Calculated properties

r2SCAN+rVV10 gives the reaction Si-CH3 + HBr → Si-Br + CH4 of one molecule with one Si-CH3 bond in low-k organosilicate glass (SiCOH) with a 1:1 CH3:Si ratio (Si₂₂C₂₂O₃₃H₆₆ supercell) (initial state with the molecule next to the bond, one site chosen for a low-lying TS, bond length 1.84 Å, attacked Si neighbors: 3 O + 1 C, leaving C neighbors: 3 H + 1 Si, angles to the bond: 111°, 111°, 112°) (remark: the glass is a bond-switching model) a distance from the attacked Si to the leaving C of 1.83 Å, a distance from the attacked Si to the molecule's Br of 3.89 Å, a distance from the molecule's Br to the transferred H of 1.47 Å and a distance from the leaving C to the transferred H of 3.24 Å.
r2SCAN+rVV10 predicts that orthorhombic antipolar ZrO₂ (space group No. 61, Pbca) containing tin on 6.25% of its cation sites (on a (111) polar-phase template at 0% epitaxial strain, in its own energetically favored orientation, one Zr₃₀Sn₂O₆₄ quasirandom configuration) (remark: not checked against measurements) has a shortest edge of the pseudocubic cell of 5.039 Å, a middle edge of the pseudocubic cell of 5.084 Å and a longest edge of the pseudocubic cell of 5.264 Å.
ωB97M-V/C-PCM//B3LYP-D4 gives the aqueous cleavage of the Si-O bond of Si(NH2)2(OH)-OSiH3 (a cluster model of silicon oxynitride) by HO2⁻ (keeping its O-O bond) (3 additional explicit H₂O, etchant at 1 mol L⁻¹, associative reaction path) (remark: this method missed its lab check; the change with temperature is unreliable; probably overstates the barrier, as another protonated group would leave first) a log10 of the Eyring rate per bond in s⁻¹ (80 °C, 1 mol/L of etchant) of 3.5.
RPBE at r2SCAN's lattice predicts that magnesium at the zirconium position paired with nitrogen at the oxygen position in monoclinic O₂Zr in P2₁/c, monoclinic (charge +3, at a 3-fold site of O, C1 symmetry, local vibrational mode: the 3rd highest of 3) (remark: its lab check passed, but had no case like this) has a harmonic wavenumber of 829 cm-1.
ωB97M-V//ωB97X-D3(BJ) predicts that the gas-phase oxidative addition Rh(acac)(cod) + N2H4 → Rh(acac)(NH2)2(cod) (acac: acetylacetonate, cod: 1,5-cyclooctadiene) (remark: this method missed its lab check on transition metals' reaction enthalpies) has a reaction enthalpy at 298 K of 19.1 kJ/mol, a Gibbs energy of reaction at 100 °C and 1 bar of 82.4 kJ/mol, a Gibbs energy of reaction at 200 °C and 1 bar of 99.0 kJ/mol, a Gibbs energy of reaction at 300 °C and 1 bar of 115.2 kJ/mol and a Gibbs energy of reaction at 400 °C and 1 bar of 131.0 kJ/mol.
optB88-vdW//rev-vdW-DF2 gives RuOF₄* → RuF₄* + O* on Ru(0001) precovered with 7.9 NH/nm² (surface cell area 1.02 nm²) (remark: the same calculation in rev-vdW-DF2 missed its lab check on clean surfaces' barriers; the layer rearranges into a higher form than its reference, and a lower one may exist) an activation barrier from the adsorbed reactant of 0.62 eV, an energy of the transition state relative to the gas-phase reactant of -3.76 eV and an energy of the transition state less that on the clean surface, both relative to the gas of 0.88 eV.
TASK on r2SCAN+rVV10 geometries predicts that 2H-WSe₂ (space group P63/mmc) with Fe replacing 4.17% of the W atoms (6.7×10²⁰ cm⁻³) (bulk layered crystal, ordered array of neutral dopants, lattice fixed at undoped r2SCAN+rVV10, site symmetry -6m2, no SOC) (remark: not checked against measurements; another form is close in energy, and other methods may prefer it; one dopant per cell can't show mixed charge states) has a number of free carriers per dopant in the host's bands of 0.00.
PBEsol at r2SCAN's lattice gives Al on Zn's site next to Li on Zn's site in zinc-blende ZnSe in F-43m (charge 0, Cs symmetry, local vibrational mode: the highest of 6, mainly a stretch of Se-Li) a harmonic wavenumber (64-site cell, one k-point) of 380 cm-1.
rev-vdW-DF2//r2SCAN+rVV10 predicts that ZrCl4 adsorbed on bare Si(111), with adatoms and rest atoms (2×2) (coverage 0.65 per nm², intact) (remark: the same calculation in r2SCAN+rVV10 missed its lab check; partly dissociated, with a bond stretched by over 18%; at best metastable, as a reacted form is lower in r2SCAN+rVV10) has an adsorption energy (negative if bound) of -1.16 eV.
r2SCAN+rVV10 gives the etch step (*O)2SiF(OH) + HF(g) + HF(g) → (*O)2SiF2 + HF(g) + H2O(g) (HF replacing OH, with a second HF as the proton's relay) on α-quartz SiO2(0001) with 9.7 geminal silanols per nm² (1.44 nm² cell) a highest occupied level of the slab (before the step, relative to vacuum) of -8.19 eV, a lowest unoccupied level of the slab (before the step, relative to vacuum) of -1.93 eV, a highest occupied level of the slab (after the step, with any gaseous product gone, relative to vacuum) of -8.17 eV and a lowest unoccupied level of the slab (after the step, with any gaseous product gone, relative to vacuum) of -1.95 eV.
HSE06 ΔSCF predicts that an O atom (bonded to 1 Si at 1.53 Å; 0.0 Å from the defect's centre; 5.4 Å into the amorphous SiO2 from the interface) at an O dangling bond (backed by one Si) (charge -1; 5.4 Å into the amorphous SiO2 from the interface) in a stack of Si(001)–SiO₂ interface subjected to a biaxial compression of 1.5% (remark: atoms' shifts narrowly missed their lab check; one small model of the interface) has a core-level O 1s binding-energy shift (relative to the same atom without the defect) of -5.33 eV.
HSE06 gives phosphorus at the selenium position in 2H-Se₂W (spin state with total moment 1 μB for defect charge 0 and 0 μB for defect charge -1) (remark: such barriers missed their lab check, and real ones can be far lower) a Marcus capture barrier (hole capture at charge -1) of 0.07 eV.
LAK on r2SCAN geometries gives an O atom (bonded to 2 In and 2 Ga; 2.44 Å from the defect) at an O vacancy holding one H (charge +1; as H on metal; the missing O was bonded to 3 In and 1 Ga; nearest metals Ga at 2.0 Å, In at 2.1 Å, In at 2.2 Å, In at 2.4 Å and In at 3.6 Å) in amorphous oxide of In and Ga in the atomic ratio 3:1 (remark: such values missed their lab check; a learned potential made the glass; the sign means little, as η is near 1) a quadrupole coupling C_Q of ¹⁷O of 3.00 MHz.
HSE06 at r2SCAN's lattice predicts that aluminum at the hafnium position paired with sulfur at the oxygen position in monoclinic HfO₂ (charge +3, at a 3-fold site of O, C1 symmetry, local vibrational mode: the highest of 2, mainly a stretch of O-S) (remark: its lab check passed, but had no case like this) has a harmonic wavenumber of 973 cm-1.
r2SCAN+rVV10 predicts that one Xe atom in TiSi₂O₆ (amorphous) (at the minimum-energy site of one simulation cell, centre 3.24 Å from the closest atom of the guest-free glass, closest contact Xe···O = 3.39 Å) (remark: not checked against measurements; a learned potential made the glass; bonds of the glass change) has a solution energy (from the free gas, negative if bound) of -0.34 eV and a zero-point correction to the solution energy of 0.01 eV.
rev-vdW-DF2 predicts that the CH₂ adsorbate on Rh(111) precovered with acetylacetonate (acac) at an areal density of 1.9 nm⁻² (1.57 nm² cell, acac: acetylacetonate) has a net Bader charge on the adsorbate of -0.27 e, a work function change on adsorption of -0.06 eV and a highest harmonic wavenumber of the adsorbate of 2939 cm-1.